DFT results

BiSb₃SeTe₅ (Cm, no. 8) by PBE -> formation enthalpy -0.17 eV/atom
Pb₂SSe (11-20) surface (R-3m, no. 166), 8.6 Å thick by HSE06@PBE -> electron affinity χ 3.27 eV
Zr₄ZnGeC₂ (P-6m2, no. 187), neutral Zn-site vacancy (V_Zn), 32-atom simulation cell by PBE -> mean outward relaxation of the nearest neighbours around the defect -0.007 Å, largest displacement of a host atom 0.066 Å
lead zinc oxide PbZnO₂ (P4mm, no. 99), 2D slab, 3 monolayers by r2SCAN+rVV10 -> electron effective mass 0.37 m0
face-centered cubic titanium (110) surface, 17.2 Å thick by MEAM (force field) -> surface energy γ 2.27 J m-2; vs experiment: Ti (phase not stated): mean surface energy = 1.69 J/m² (at the melting point)
C15 CaAl2 (Fd-3m), Pb substituting for Al, 1 in 16 by r²SCAN -> cell parameter a 8.049 Å, average bond length at the dopant site (6 nearest neighbors) 2.981 Å, relative variation of the volume per atom 2.351 %
Ta₂Nb₂SiN₂ (F222, no. 22) by PBEsol -> mean atomic volume 13.7 A^3/atom
Co₄SiGe₃ (010) surface (Cm, no. 8), 3.6 Å thick by r²SCAN -> DOS within ~0.2 eV of E_F 0.736 states/eV per atom
2H-aluminium nitride (10-10) surface, 10.8 Å thick by PBEsol -> theoretical VBM–CBM gap 2.57 eV; vs experiment: bulk AlN (wurtzite, P63mc): band gap = 6.2 eV (300 K, direct)
indium gallium nitride InGa₂N₃ (I-4m2, no. 119), neutral In-site vacancy (V_In), 30-atom simulation cell by LAK -> theoretical largest energy gap near the Fermi level 0.528 eV, theoretical energy of the lowest unoccupied state relative to the highest occupied state 0.312 eV
Cs₄Sb₃AsP₂ (Cm, no. 8) by LDA -> theoretical VBM–CBM gap 0.32 eV
tin silicide SnSi₂ (P3m1, no. 156), neutral Sn-site vacancy (V_Sn) (site 1 of 4), Sn-rich limit, 36-atom supercell by PBEsol -> defect formation enthalpy ΔH_f 2.23 eV
Ga4Al4P3As5 (Pm), S substituting for P (next to 2 Al and 2 Ga), 1 in 6 by r²SCAN (remark: doubtful: it includes the strain energy of another functional's geometry) -> ΔE_sub 0.45 eV
GeSi3 (P3m1), P substituting for Si (site 8 of 9), 1 in 27 by PBEsol (remark: doubtful) -> net μ_spin per cell 0.229 Bohr magnetons, largest atomic spin magnetic moment 0.016 Bohr magnetons
sodium beryllium sulfide Na₂Be₃S₄ (P-6m2, no. 187), neutral O interstitial defect (Oᵢ), 27-atom simulation cell, with respect to the elemental phases by PBE+D3 (remark: doubtful: it includes the strain energy of another functional's geometry) -> defect formation enthalpy ΔH_f -2.35 eV
titanium vanadium carbide Ti₅VC₆ (C2/m, no. 12), (010) face, 13.6 Å thick by r²SCAN (remark: doubtful: it includes the strain energy of another functional's geometry) -> surface energy γ 3.78 J m-2
tantalum vanadium carbide TaVC (P3m1, no. 156), (11-20) face, 7.5 Å thick by PBEsol -> ⟨d_NN⟩ 2.022 Å, slab thickness d between the centres of the outermost atoms 5.919 Å, closest atom–atom distance 1.945 Å
hafnium tantalum niobium carbide HfTaNbC₃ (P-3m1, no. 164) by WC -> DOS within ~0.4 eV of E_F 0.275 states/eV per atom
hafnium niobium molybdenum nitride Hf₂NbMo₃N₆ (P-62m, no. 189) by PBEsol -> DOS within ~0.4 eV of E_F 0.291 states/eV per atom, isotropic shear modulus μ (Hill approximation) 204.2 GPa, isotropic Young's modulus in the Voigt–Reuss–Hill (VRH) scheme 507.5 GPa, highest Gamma-point phonon wavenumber of the calculated cell 602.0 cm⁻¹, energy relative to the composition-weighted average of NbMoN₂ and HfMoN₂ in their P-6m2 forms -14.06 meV/atom, polycrystalline Poisson's ratio ν (Hill average) 0.243
CdHgZnTe3 (Imm2) by PET-OMat-S (machine-learned potential) -> mean atomic volume 34.1 A^3/atom
Al₂Ga₂PAs₃ (Amm2, no. 38) by PBEsol -> mean interatomic distance between aluminum and its 4 nearest neighbouring atoms 2.433 Å
Sn₂Ge₆S₃Se₅ (Pm, no. 6) by HSE06@PBE -> theoretical E_g^dir 1.364 eV
hafnium zirconium titanium oxide HfZr₂TiO₈ (I-4, no. 82), neutral Zr-site vacancy (V_Zr) (4-fold site), 24-atom simulation cell, with respect to the elemental phases by PBE -> defect formation enthalpy ΔH_f 13.57 eV
iron aluminum fluoride FeAlF₅ (Immm, no. 71), (100) face, 3.6 Å thick by PBEsol -> valence band maximum below the vacuum level 5.24 eV
FeSb3 (Im-3), Bi substituting for Sb, 1 in 24 by PBE (remark: doubtful: it includes the strain energy of another functional's geometry) -> ΔE_sub 0.39 eV
In9Al2GaTe3Se9 (P31m) by PET-MAD-S 1.6+D3(BJ) (machine-learned potential) -> bulk modulus B 28 GPa
tantalum niobium nitride TaNb₃N₄ (Cm, no. 8), neutral N-site vacancy (V_N) (next to 4 Nb and 2 Ta), 24-atom simulation cell, with respect to the elemental phases by LDA (remark: doubtful: it includes the strain energy of another functional's geometry) -> defect formation enthalpy ΔH_f 5.78 eV
hexagonal diamond (carbon), (10-11) face, H-terminated 16.4 Å slab by PBE+D3 -> electron affinity χ 0.85 eV
iron nickel silicide FeNiSi₂ (Pmn2₁, no. 31) by PBEsol (remark: doubtful) -> DOS within ~0.2 eV of E_F 0.156 states/eV per atom
BiSbSeTe₂ (Pm, no. 6), 2D slab, 1 ML by LDA (remark: doubtful) -> electron affinity χ 4.72 eV
yttrium tantalum niobium oxide Y₂TaNbO₈ (C222, no. 21) by HSE06@PBE -> theoretical VBM–CBM gap 4.01 eV
HfSiC₂ (P3m1, no. 156) by PBE -> theoretical largest energy gap near the Fermi level 0.755 eV, theoretical energy of the lowest unoccupied state relative to the highest occupied state 0.755 eV